{"compound": "RaGa2Br6", "space_group": "R3, rhombohedral", "method": "HSE06+D3(BJ)", "effective mass of electrons [mₑ]": 1.18}